DFT results

In2Au (Fm-3m), under uniaxial strain of +1.5% in the [110] direction / optB88-vdW / density of states within about 0.2 eV of the Fermi level: 0.352 states/eV per atom / mean Fermi velocity: 11.88 10⁵ m/s / energy relative to the unstrained cell: 0.838 meV/atom / uniaxial stress, positive in tension: 0.735 GPa